Computed values

Task: estimate the DFT-r2SCAN result for CN4Ti8 (R-3m, no. 166).
Answer: n(Ti 3d) per atom summed over filled states 2.7, normalized first moment of the occupied Ti 3d projected density of states about EF -2.62 eV, n(C 2p) per atom summed over filled states 3.4, normalized first moment of the occupied C 2p projected density of states about EF -3.64 eV, n(N 2p) per atom summed over filled states 4.1 and normalized first moment of the occupied N 2p projected density of states about EF -5.60 eV

Q: What does DFT-r2SCAN give for Ac4F2O2Se3 (P-3m1, no. 164)?
A: The n(Ac 6d) per atom summed over filled states is 1.3, the occupied Ac 6d band centre relative to the VBM is -2.50 eV, the n(Ac 5f) per atom summed over filled states is 0.4, the occupied Ac 5f band centre relative to the VBM is -2.17 eV, the n(O 2p) per atom summed over filled states is 4.7 and the occupied O 2p band centre relative to the VBM is -2.00 eV.